Simulation summary

crystal	symmetry	system	functional	result
PRhSr	P6_3/mmc, no. 194	-	DFT (r2SCAN)	average DOS within approximately ±0.2 eV of the Fermi level 0.824 states/eV per atom; Drude plasma energy ħω_p averaged over directions 5.657 eV; in-plane Drude plasma frequency 6.853 eV; bare c-axis plasma frequency ωp,c 1.436 eV; ρ0λ averaged over transport directions 9.096 10⁻¹⁶ Ω m²; in-plane ρλ product 6.247 10⁻¹⁶ Ω m²
HfMoNb2	P4/mmm, no. 123	-	optB88-vdW	average DOS within approximately ±0.2 eV of the Fermi level 1.219 states/eV per atom; avg. Fermi velocity vF 4.217 10⁵ m/s
Al2ZnZr	P4/mmm, no. 123	P = 1.5 GPa	LDA+SOC	average DOS within approximately ±0.2 eV of the Fermi level 0.244 states/eV per atom; avg. Fermi velocity vF 8.297 10⁵ m/s
LaNi2In	R-3m	-	MS-PBEl	average DOS within approximately ±0.2 eV of the Fermi level 0.731 states/eV per atom; avg. Fermi velocity vF 4.004 10⁵ m/s
Zr3NbGa2C2	P3m1	-	hybrid DFT (HSE06)	average DOS within approximately ±0.2 eV of the Fermi level 0.281 states/eV per atom
KRhS2	R-3m	on the lattice of AgRhS2	DFT (PBEsol)	average DOS within approximately ±0.2 eV of the Fermi level 0.137 states/eV per atom
SeTe3TiV	P3m1, no. 156	-	r2SCAN+rVV10	average DOS within approximately ±0.2 eV of the Fermi level 0.305 states/eV per atom; spin polarisation of the electronic states near the Fermi level 42.40 %; maximum site-projected spin moment 1.323 Bohr magnetons
AgNbZr2	P4/mmm, no. 123	-	LDA+SOC	average DOS within approximately ±0.2 eV of the Fermi level 1.055 states/eV per atom; avg. Fermi velocity vF 3.261 10⁵ m/s